Simulation summary

Ga₆MgZn₆ (space group No. 191) was studied in r2SCAN, where its abs. cross section per particle volume (small sphere in water, 400–700 nm) equals 3.9 μm²/μm³ and its abs. cross section per particle volume (small sphere in water, 700–1350 nm) equals 1.2 μm²/μm³.

ordered In₄.₅Ga₀.₅Bi (space group No. 123) was studied in r2SCAN, where its abs. cross section per particle volume (small sphere in water, 400–700 nm) equals 6.0 μm²/μm³ and its abs. cross section per particle volume (small sphere in water, 700–1350 nm) equals 1.3 μm²/μm³.